Formula & Space group & Method & Result \\
\hline
tetragonal RbPuO$_4$ & P4/mmm, tetragonal & r²SCAN & cell volume per atom 18.1 A^3/atom \\
Fe5Rh3O12 & P1 & r2SCAN+U & magnetic moment per atom 0.75 μB/atom \\
tetragonal ordered BaMg$_{0.5}$Cd$_{1.5}$Bi$_2$ & P4/nmm, tetragonal & r2SCAN+rVV10 & formation energy from the elements -0.59 eV per atom \\
tetragonal ordered Ba$_{0.5}$Sr$_{0.5}$Au$_2$O$_2$ & I$\bar{4}$m2, tetragonal & r2SCAN+rVV10 & mass density 9.98 g/cm3; formation energy ΔE$_{cp}$ relative to the most competing phases 150 meV/atom; E$_{coh}$ per atom 4.34 eV per atom \\